Computed values

* low-cristobalite SiO<sub>2</sub>(101) (single-silanol coverage: 4.9 nm⁻²), gain peak (mostly the O-H stretch of weakly hydrogen-bonded OH bonded to Si; the lower in wavenumber of 2 such) in the infrared difference spectrum (after less before, reacting groups only, field normal to the surface, 20 cm-1 line width) of the step O-H* + BCl3 → O-BCl2* + HCl, 1.6 nm² cell: r²SCAN+rVV10 (remark: not checked against measurements; the product may have lower forms) height-matched single-line IR intensity gained per simulation cell 93 km/mol
* clean Cu(111), gain peak (mostly the bend of CH bonded to two C; the lower in wavenumber of 2 such) in the infrared difference spectrum (after less before, reacting groups only, field normal to the surface, 20 cm-1 line width) of the step aniline → NHPh* + H* (aniline dissociates at a bond to H), 0.9 nm² cell: r²SCAN+rVV10 (remark: not checked against measurements; the product may have lower forms) height-matched single-line IR intensity gained per simulation cell 1.1 km/mol